Computed values

Within r²SCAN, Ag$_3$In$_2$GaO$_6$ (silver indium gallium oxide) (space group C2/m, #12) is found to have a lowest optical phonon frequency at Γ (imaginary shown as negative) of 61.72 cm⁻¹. Within r²SCAN, Ti$_2$CS (space group R3m, #160) is found to have an average v$_F$ of 3.212 10⁵ m/s, a directionally averaged bare plasma frequency of 1.531 eV, an ω$_p$ (basal plane) of 1.677 eV, a Drude plasma energy ħω_p along the c axis of 1.189 eV, a directionally averaged resistivity–mean free path product of 71.17 10⁻¹⁶ Ω m² and a resistivity–mean free path product in the basal plane of 58.61 10⁻¹⁶ Ω m².